Computed values

Q: What does SG4 give for Ca₂AsPS₆ in R3 (remark: doubtful: it includes the strain energy of another functional's geometry)?
A: The energy of mixing from CaPS3 and CaAsS3 in the R-3 structure is 3.327 meV/atom.